{"formula": "TiPdSi₂", "sg": "P2₁/m, No. 11", "xc": "PET-OMat-S (machine-learned potential)", "heat of formation [eV/atom]": -0.49}
{"formula": "Sn₂Ge₂S₄TeSe₃", "case": "freestanding sheet", "xc": "DFT (PBEsol)", "remark": "doubtful: it includes the strain energy of another functional's geometry", "heat of formation [eV/atom]": -0.23}
{"formula": "CrSe₂", "case": "freestanding sheet", "xc": "HSE06 hybrid DFT", "remark": "doubtful: this k-mesh is coarse for a metal", "work function Φ [eV]": 6.73}
{"formula": "CsK₃SeS₅", "sg": "Cm, No. 8", "xc": "PET-OMAD-S+D3(BJ) (machine-learned potential)", "volume per atom [Å^3/atom]": 26.0}
{"formula": "WMoSi₄(010) slab", "sg": "Cmmm, No. 65", "case": "7.9 Å film", "xc": "DFT (PBEsol)", "work function Φ [eV]": 4.40}
{"formula": "4H-SiC(101̄0) slab", "sg": "P6₃mc, No. 186", "case": "10.7 Å film, hydrogen-capped", "xc": "DFT (PBE)", "E_vac − E_CBM [eV]": 2.44}
{"formula": "Hf₃ZrO₈", "sg": "I4̄2m, No. 121", "case": "Y_Hf (site 2 of 2), 1 in 12", "xc": "DFT (PBE)", "unit cell dimension a [Å]": 5.113, "cell parameter along the c axis [Å]": 10.49, "average nearest-neighbor distance at the 4-coordinate dopant site [Å]": 2.253, "change in average atomic volume [%]": 1.133}
{"formula": "D022 TaPd3", "sg": "I4/mmm", "case": "(100) surface, 7.9 Å film", "xc": "DFT (PBE)", "average nearest-neighbor distance ⟨dNN⟩ [Å]": 2.663, "film thickness (nucleus to nucleus) [Å]": 5.976, "smallest interatomic separation [Å]": 2.639}